{"formula": "TiSiO4", "sg": "C2, No. 5", "case": "N-on-O substitution (site 5 of 5), 12.5% N substitution", "xc": "rev-vdW-DF2", "net spin magnetization integrated over the cell [μB]": 1, "largest on-site spin moment [μB]": 0.518}